Calculated properties

* InAlPAs in Pmm2, at 6 GPa: GLLB-SC orientationally averaged effective hole mass (harmonic average) 0.267 m₀
* CsTaBr6 (cesium hexabromotantalate(V)) in C2/m, no. 12: GGA-PBEsol orientationally averaged effective hole mass (harmonic average) 1.153 m₀, Voigt–Reuss–Hill shear modulus 2.80 GPa, E_VRH 7.46 GPa, Poisson's ratio (Hill) 0.332, longitudinal sound velocity vl (polycrystalline) 1.586 km/s
* Al3GaS4F4 in P3m1, no. 156: GAM orientationally averaged effective hole mass (harmonic average) 2.119 m₀
* Cu5FCl4 in I4/mmm, no. 139: GFN1-xTB (tight binding) (remark: doubtful) orientationally averaged effective hole mass (harmonic average) 4.788 m₀
* In2Ga5N7 in R3m, no. 160: LDA orientationally averaged effective hole mass (harmonic average) 0.323 m₀
* CS2 (carbon disulfide) in P42/mnm, no. 136: LDA (remark: doubtful) orientationally averaged effective hole mass (harmonic average) 0.933 m₀
* CsGeO6Br in P312, no. 149: vdW-DF3-opt2 (remark: doubtful) orientationally averaged effective hole mass (harmonic average) 7.316 m₀
* BaSrZrTiO6 in F-43m, no. 216, +4.5% uniaxial strain along [001]: GLLB-SC (remark: doubtful) orientationally averaged effective hole mass (harmonic average) 1.839 m₀
* ScInS2 in P63/mmc, no. 194, -1% biaxial strain in the (10-10) plane: r²SCAN orientationally averaged effective hole mass (harmonic average) 0.288 m₀, elastic strain energy 1.633 meV per atom, mean in-plane normal stress in the tension-positive convention -1.178 GPa
* Cs2SnCl5Br in I4mm: r²SCAN (remark: doubtful) orientationally averaged effective hole mass (harmonic average) 1.486 m₀
* LaSH in P-6m2, no. 187: r²SCAN orientationally averaged effective hole mass (harmonic average) 0.466 m₀, Voigt–Reuss–Hill shear modulus 53.39 GPa, E_VRH 131.8 GPa, C11 167.7 GPa, C12 55.35 GPa
* MgTiIrGa in F-43m, no. 216: SCAN orientationally averaged effective hole mass (harmonic average) 0.671 m₀
* InAl3AsSb3 in Amm2, no. 38: GGA-PBEsol orientationally averaged effective hole mass (harmonic average) 0.121 m₀, median optical transition energy E_med 3.383 eV
* SnSiO4 in R3m: OFR2 orientationally averaged effective hole mass (harmonic average) 3.032 m₀
* Cs4Au2PSb in Amm2, no. 38: TPSS orientationally averaged effective hole mass (harmonic average) 1.068 m₀
* CaZrPb2O6 in P4mm, no. 99: SCAN (remark: doubtful) orientationally averaged effective hole mass (harmonic average) 1.462 m₀